[r2SCAN] Co₄Ru₃ (100) (C2/m), 12.4 Å thick film (remark: doubtful: it includes the strain energy of another functional's geometry): surface energy = 2.9 J/m^2
[PBEsol] rock-salt ScSb (Fm-3m), (001) surface, 8.8 Å film (remark: doubtful: it includes the strain energy of another functional's geometry): surface energy = 0.7 J/m^2
[rSCAN] Al₂NP (100) (P4̄m2), 16.0 Å thick film (remark: doubtful: it includes the strain energy of another functional's geometry): surface energy = 0.9 J/m^2
[PBEsol] LiPdAgIn (F-43m), (110) surface, 4.5 Å film: surface energy = 1.0 J/m^2
[PBEsol] Au₄Cu (001) (C2/m), 17.5 Å thick film (remark: doubtful: it includes the strain energy of another functional's geometry): surface energy = 1.1 J/m^2 [measured: Cu0.2Au0.8 (alloy): mean surface energy = 1.14 J/m² (1123 K)]
[PET-OMAD-S (machine-learned potential)] hexagonal Na3Bi (P63/mmc), (10-10) surface, 4.7 Å film: surface energy = 0.5 J/m^2
[PBEsol] FeNi (100) (Pmmn), 3.8 Å thick film: surface energy = 2.6 J/m^2
[PBE] rutile-type O₂Si (110), 5.9 Å thick film (remark: doubtful: it includes the strain energy of another functional's geometry): surface energy = 1.0 J/m^2 [measured: O2Si (phase not stated): mean surface energy = 0.287 J/m²]